Computed values

When an O atom (neighbours Zn at 2.05 Å (which has 4 O), In at 2.05 Å (5 O), Zn at 2.07 Å (4 O), In at 2.28 Å (5 O); 2.5 Å from the defect) at an O vacancy (charge +2; the missing O was bonded to 1 In and 3 Zn; nearest metals Zn at 2.0 Å, Zn at 2.0 Å, Zn at 2.3 Å, In at 2.7 Å and In at 3.3 Å) in amorphous In-Zn oxide (In:Zn = 2:1) is calculated with DFT-r2SCAN (remark: not checked against measurements; a learned potential made the glass; without the cell's charged background, about 0.2 eV higher per unit of positive charge; with the core hole its sign may differ), the initial-state O 1s binding-energy shift (relative to its element's mean in the defect-free film) is 0.33 eV and the initial-state O 1s binding-energy shift (relative to the same atom without the defect) is 0.70 eV.
When POF3 adsorbed on Ru(0001) is calculated with optB88-vdW//rev-vdW-DF2 (remark: the same calculation in rev-vdW-DF2 missed its lab check; some starts fell apart, so it may be short-lived), the adsorption energy (negative if bound) is -0.96 eV and the formation energy (against H2O(g), PH3(g), HF(g) and H2(g)) is -2.87 eV.
When the band of the less bonded N-H stretch of hydrogen-bonded NH2 bonded to Al (one mode per cell) at the reacting site after the step N-H* + SiMe3(NMe2) → N-SiMe3* + HNMe2 on (10-10) face of AlN whose topmost Al atoms each carry one NH2 and whose topmost N atoms each carry one H (cell covering 0.9 square nanometres) is calculated with r²SCAN+rVV10 (remark: not checked against measurements; the product may have lower forms), the infrared intensity (per cell, field normal to the surface) is 6.4 km/mol.
When the gas-phase dissociative ionization e⁻ + CoBr(CO)2 → CoBr(CO) + CO⁺ + 2 e⁻ is calculated with r²SCAN-D4//ωB97X-D3(BJ) (remark: not checked against measurements), the thermochemical threshold energy at 0 K is 15.12 eV.
We ran DFT-r2SCAN on an O atom (neighbours Ga at 1.83 Å (which has 4 O), Ga at 1.88 Å (4 O), In at 2.09 Å (4 O); 2.98 Å from the defect) at an O vacancy (charge +1; the missing O was bonded to 1 In and 2 Ga; nearest metals Ga at 1.8 Å, In at 2.0 Å, Ga at 2.5 Å, Ga at 3.4 Å and Ga at 3.5 Å) in amorphous In-Ga oxide (In:Ga = 1:5) (remark: not checked against measurements; a learned potential made the glass) and found that its isotropic ¹⁷O hyperfine coupling is -74.0 MHz, its principal ¹⁷O hyperfine value (smallest in size) is -62.0 MHz, its principal ¹⁷O hyperfine value (middle in size) is -63.0 MHz and its principal ¹⁷O hyperfine value (largest in size) is -95.0 MHz.
When the reaction O-H* + MoCl5 → O-MoCl4* + HCl at a full inhibitor layer of isopropanol (bound by iPrOH + OH* → C3H7O* + H2O; 3.6 per nm²), less one molecule per cell, on amorphous Al2O3 surface bearing 7.2 OH groups per nm² (1.11 nm² slab cell, gas phase at 10 Pa) is calculated with transition-state theory on r²SCAN+rVV10 (remark: not checked against measurements; one patch of a glass that a learned potential made; the slab has a lower form; with estimated vibrations), the log10 of the net rate per site in s⁻¹, ignoring competing reactions (250 °C) is -0.4, the log10 of the net rate per site in s⁻¹, ignoring competing reactions (400 °C) is -0.9 and the log10 of the net rate per site in s⁻¹, ignoring competing reactions (550 °C) is -1.1.
When an O atom (bonded to 1 In, 1 Ga and 1 Zn; 3.07 Å from the defect) at an O vacancy holding one H (charge -1; as H on metal; the missing O was bonded to 1 In, 1 Ga and 2 Zn; nearest metals Ga at 1.9 Å, Zn at 2.0 Å, Zn at 2.3 Å, In at 2.9 Å and Zn at 3.5 Å) in amorphous In-Ga-Zn oxide (In:Ga:Zn = 1:3:6) is calculated with DFT-r2SCAN (remark: not checked against measurements; a learned potential made the glass; it may ionize in a larger cell; metals trap two of the electrons, and in HSE06 such forms are almost never as stable as charge +1; without the cell's charged background, about 0.2 eV higher per unit of positive charge; with the core hole its sign may differ), the initial-state O 1s binding-energy shift (relative to its element's mean in the defect-free film) is 0.12 eV and the initial-state O 1s binding-energy shift (relative to the same atom without the defect) is 0.13 eV.
When Sn at the Cu(111)/TaN(0001) coincidence interface with Ta-terminated WC-type TaN (most stable interstitial site, solute density one per 0.66 nm², cells matched 4:3 at the surfaces, in-plane twist 30°, TaN strains -0.6% and -0.6%) is calculated with DFT-r2SCAN (remark: not checked against measurements; an idealized interface, with no sites tried inside the TaN), the segregation energy from a substitutional site in bulk Cu (negative if bound) is 1.03 eV.
We ran HSE06+D3(BJ)//r²SCAN+rVV10 on 2-atom nickel cluster on the (111) surface of silicon, each top Si atom capped by one H (lowest-energy configuration found, surface reaction allowed) (remark: the same calculation in r2SCAN+rVV10 missed its lab check; it reacts with the surface, and a lower structure may well be missing) and found that its binding energy per atom against free atoms (positive if bound) is 2.82 eV.
When AlH(CH3)2* + TiI4* → AlH(CH3)2I* + TiI3* on Al3Ti(110) (Al termination) is calculated with harmonic transition-state theory on optB88-vdW//rev-vdW-DF2 (remark: the same calculation in rev-vdW-DF2 missed its lab check on barriers), the log10 of the forward rate constant in s⁻¹ (200 °C, per site at unit coverages) is 12.1, the log10 of the forward rate constant in s⁻¹ (300 °C, per site at unit coverages) is 12.3 and the log10 of the forward rate constant in s⁻¹ (400 °C, per site at unit coverages) is 12.4.
We ran optB88-vdW//rev-vdW-DF2 on cyclo[CCCH(O)CHCHCH] adsorbed on Ir(211) (remark: the same calculation in rev-vdW-DF2 missed its lab check) and found that its formation energy (against H2O(g), CH4(g) and H2(g)) is 6.15 eV.
When the reaction Ru(C5H5)* + H2 → RuH* + CpH on amorphous SiO2 with 4.1 OH per nm², carrying the product of O-H* + RuCp2 → O-Ru(C5H5)* + CpH (cell footprint 1.45 nm²) is calculated with optB88-vdW//r²SCAN+rVV10 (remark: not checked against measurements; a lower path may exist; a structure isn't fully relaxed; one patch of a glass that a learned potential made; the precursor's own reaction is doubtful; the slab has a lower form), the activation barrier (from the adsorbed state) is 1.24 eV and the transition-state energy (relative to the separated reactants) is 0.92 eV.
When the reaction Hf(NMe2)4 → C8H23HfN4* + H* (by C-H scission; Hf(NMe2)4 = tetrakis(dimethylamido)hafnium) at a full inhibitor layer of butanal (bound by butanal → C4H7O* + ½ H2; 5.9 per nm²), less one molecule per cell, on clean Mo(110) surface (cell footprint 1.54 nm²) is calculated with rev-vdW-DF2//r²SCAN+rVV10 (remark: not checked against measurements), the transition-state energy (relative to the separated reactants) is 1.64 eV, the activation barrier (from the adsorbed state) is 2.27 eV and the shift of the transition-state energy by the inhibitor (inhibited less uninhibited surface, each at its best site) is 4.46 eV.
When the reaction C4H4N* + H2O → pyrrole + OH* at a full inhibitor layer of pyrrole (bound by pyrrole + OH* → C4H4N* + H2O; 3.3 per nm²) on amorphous HfO2 surface bearing 6.7 OH groups per nm² (1.19 nm² slab cell, gas phase at 10 Pa) is calculated with transition-state theory on rev-vdW-DF2//r²SCAN+rVV10 (remark: r2SCAN+rVV10 missed its lab check on layers' densities and losses; a higher saddle may lie on the way; one patch of a glass that a learned potential made; the loss may only thin the layer), the log10 of the net rate per site in s⁻¹, ignoring competing reactions (150 °C) is 3.8, the log10 of the net rate per site in s⁻¹, ignoring competing reactions (250 °C) is 3.1, the log10 of the net rate per site in s⁻¹, ignoring competing reactions (350 °C) is 2.6 and the log10 of the net rate per site in s⁻¹, ignoring competing reactions (450 °C) is 2.3.
We ran collision-limit rate theory on CCSD(T)//ωB97X-D3(BJ) on the gas-phase ligand exchange YCl3 + Si2H6 → YHCl2 + SiH3SiH2Cl (remark: not checked against measurements; no saddle was found, and the real rate may be far lower) and found that its log10 of an upper bound on the rate constant in cm³ molecule⁻¹ s⁻¹ (100 °C, high-pressure limit) is -29.1, its log10 of an upper bound on the rate constant in cm³ molecule⁻¹ s⁻¹ (200 °C, high-pressure limit) is -24.6, its log10 of an upper bound on the rate constant in cm³ molecule⁻¹ s⁻¹ (300 °C, high-pressure limit) is -21.6 and its log10 of an upper bound on the rate constant in cm³ molecule⁻¹ s⁻¹ (400 °C, high-pressure limit) is -19.5.
We ran DFT-HSE06 on Lu4B3C4 in #2 (r²SCAN geometry, a < b < c setting) and found that its product ρλ of resistivity and mean free path (constant mean free path, from the conductivity's mean over directions) is 26.3 ×10⁻¹⁶ Ω m².
When the gas-phase dissociative electron attachment e⁻ + Ni(EtCp) → Ni + EtCp⁻ is calculated with B2GP-PLYP-D3(BJ)//ωB97X-D3(BJ) (remark: not checked against measurements), the thermochemical threshold energy at 0 K is 1.05 eV.
We ran rev-vdW-DF2 on PhSH adsorbed on TiN(111), with a full layer of O in the places of the next N (coverage 1.08 per nm², intact) (remark: not checked against measurements; an idealized termination) and found that its adsorption energy (negative if bound) is -0.59 eV.
When a Ga atom (bonded to 4 O at 1.81 to 1.89 Å) (the 2nd highest in coupling of 3 such) in underdense amorphous InGaZnO4 of density 5.24 g/cm³ (pristine structure from quench run 1) is calculated with r²SCAN with semicore states (remark: such values missed their lab check; a learned potential made the glass), the quadrupole coupling C_Q of ⁷¹Ga is 14.8 MHz.
When an Al atom (bonded to O and 2 C, and to Co of the surface) of intact adsorbed AlMe2(OiPr) on bare CoSi2(111), ending in a Si-Co-Si trilayer (coverage 0.91 per nm²) is calculated with RPBE ΔSCF on r²SCAN+rVV10 geometries (remark: its lab check passed, but had no case like this; its calibration, in a metal, may not carry over; at best metastable, as a reacted form is lower), the core-level Al 2p3/2 binding energy (from the Fermi level, calibrated to one measured line) is 72.55 eV.
We ran PBEsol on r²SCAN+rVV10 geometries on Y/P co-substituted anatase TiO2 with 1 Y and 1 P on the Ti sublattice per 8 f.u. (most stable of the configurations considered, cell and ions relaxed without stress, Cm (No. 8), a ≤ b along the ideal anatase axes) (remark: not checked against measurements; the anatase cell is partly reconstructed) and found that its mean Born effective charge of P along a is 4.28 e, its mean Born effective charge of P along b is 5.00 e, its mean Born effective charge of P along c is 4.42 e, its mean Born effective charge of O along a is -2.85 e, its mean Born effective charge of O along b is -2.77 e and its mean Born effective charge of O along c is -2.18 e.
We ran DD-RSH-CAM on interstitial hydrogen in 2H-WSe2 in #194 and found that its distance from the H atom to its nearest neighbour, W (charge +1) is 1.91 Å and its distance from the H atom to its nearest neighbour, W (charge 0) is 1.86 Å.
When atomic F adsorbed on fluorinated monoclinic ZrO2(-111), with 18.0 F per nm² (adsorbate loading of 0.75 per nm²) is calculated with ωB97M-V//r²SCAN+rVV10 (remark: not checked against measurements; the surface is metastable, as it has a lower form; a bond of the surface opens), the adsorption energy (negative if bound) is -1.39 eV and the adsorption energy (against half a free F2 molecule) is -0.57 eV.
We ran ωB97M-V//ωB97X-D3(BJ) on the gas-phase ion-pair formation e⁻ + dmbd → CH3C(CH2)C(CH2)2⁺ + H⁻ + e⁻ (parent molecule: 2,3-dimethyl-1,3-butadiene) (remark: not checked against measurements) and found that its thermochemical threshold energy at 0 K is 10.79 eV.
We ran ωB97M-V//ωB97X-D3(BJ) on gaseous AlCl3(AsH3) (name: (arsine)trichloroaluminium) (remark: not checked against measurements) and found that its vertical ionization energy is 10.95 eV, its adiabatic electron affinity is 0.85 eV and its anion vertical detachment energy is 2.31 eV.
When migration of the nitrogen interstitial in PtAl2 in #225 (at the top of the highest barrier on the 3D diffusion pathway, 2 Al and 1 Pt neighboring N) is calculated with DFT-r2SCAN, the Bader charge of N is -1.78 e and the Bader volume of N is 14.3 Å³.
We ran DD-RSH-CAM on C on Al's site in GaAl7N8 in Cm (an ordered alloy, on the 4b site with 4 N neighbours at a mean 1.89 Å) and found that its distance from the C atom to its nearest neighbour, N (charge +1) is 1.56 Å, its displacement of the C atom from the lattice site (charge +1) is 0.02 Å, its distance from the C atom to its nearest neighbour, N (charge 0) is 1.48 Å, its displacement of the C atom from the lattice site (charge 0) is 0.61 Å, its distance from the C atom to its nearest neighbour, N (charge -1) is 1.56 Å and its displacement of the C atom from the lattice site (charge -1) is 0.98 Å.
We ran RPBE on interstitial N at a Σ9 (221)[1-10] symmetric tilt grain boundary in CsCl-prototype RuAl (Γ = 1/0.80 atoms/nm²) (remark: not checked against measurements) and found that its segregation energy from an interstitial site in bulk RuAl (negative if bound) (most stable site) is -0.65 eV.
When the aqueous cleavage of the Si-N bond of Si(OH)2-NH in the ring Si(OH)2NH(SiH2NH)2 (a cluster model of silicon nitride) by H3PO4 (3 further explicit waters, etchant at 1 mol/L, associative path) is calculated with ωB97M-V/SMD//B3LYP-D4 (remark: this method missed its lab check), the electronic energy of the reactant complex relative to the separated reactants is -67.9 kJ/mol, the electronic energy of the first transition state relative to the separated reactants (Si-O forms) is -47.6 kJ/mol, the electronic energy of the first intermediate relative to the separated reactants (adduct) is -77.4 kJ/mol, the electronic energy of the second intermediate relative to the separated reactants (adduct) is -67.9 kJ/mol, the electronic energy of the second transition state relative to the separated reactants (H transfer) is -52.8 kJ/mol and the electronic energy of the third intermediate relative to the separated reactants (adduct) is -76.1 kJ/mol.
When oxygen vacancy with 2 incorporated hydrogen atoms near the interface of amorphous Al2O3 on amorphous InGa3Zn2O8 (0.3 Å from interface 1 on the amorphous InGa3Zn2O8 side) is calculated with DFT-HSE06 (remark: one site in one model; includes a wider rearrangement of the stack; a lower structure may be missing; the passivant doesn't stay bonded at the defect; a nearby site is lower; a lower state of another sort isn't counted; an unsure charge correction; its depth differs with its charge; not checked against measurements), the binding energy (positive if bound) relative to 2 free H atoms (Fermi level at the VBM of amorphous InGa3Zn2O8) is 9.00 eV and the binding energy (positive if bound) relative to 2 free H atoms (Fermi level at mid-gap of amorphous InGa3Zn2O8) is 6.14 eV.
When gaseous SnH2Et (name: ethyldihydridotin) is calculated with ωB97M-V without VV10//ωB97X-D3(BJ), the dipole moment is 1.02 D.
We ran HSE06 (relaxed in HSE06) on an O vacancy holding two H in amorphous Ga-Zn oxide (Ga:Zn = 1:2) (site-averaged) (remark: a learned potential made the glass; not checked against measurements) and found that its lowest single-hop barrier (charge 0, H moves among the metals) is 0.63 eV, its lowest single-hop barrier (charge 0, from two H on metals to one H on metal and a hydroxyl) is 1.52 eV and its lowest single-hop barrier (charge 0, from two H on metals to H2) is 1.55 eV.